With HSE06, we obtain for P incorporated on the O sublattice in m-hafnium(IV) oxide (O site type: 4 × Hf at mean 2.20 Å, spin polarization 0 μB at q = +5 and 1 μB at q = +4, metastable minimum used for q = +5) (remark: it has rearranged away from the named sites; one charge is never the lowest (negative U); an unsure charge correction; the host also self-traps holes; such energies were too low in their lab check) a vertical optical emission energy, defect to valence band, charge +4 before capture of 0.11 eV and a vertical photoionization energy for hole emission from charge state +5 of 4.59 eV. With optB88-vdW//rev-vdW-DF2, we obtain for the reaction of adsorbed Ta(C2H5)I4 with adsorbed H to form adsorbed TaI4 and adsorbed C2H6 on the Al-terminated (110) facet of Al3Ta (remark: this method puts whole depositions too far uphill) an energy of reaction with all species adsorbed separately of -1.61 eV. Calculations on randomly distributed N interstitials in tetragonal MoSi2 (moly disilicide) (space group I4/mmm) (3.2 defects per 100 lattice sites) with r2SCAN on PBEsol geometries yield an approx. Mo share of PDOS(E_F) of 87 %, an approx. Si share of PDOS(E_F) of 11 % and an approx. N share of PDOS(E_F) of 2 %. Calculations on the adsorbate cyclo[CH2CH2CH2CH2CH2] on a RhAl(110) slab with Al and Rh both in the terminating layer with optB88-vdW//rev-vdW-DF2 (remark: the same calculation in rev-vdW-DF2 missed its lab check) yield an adsorbate binding energy (negative = attractive) of -0.64 eV and an E_f (vs. CH4(g), H2(g)) of 2.84 eV.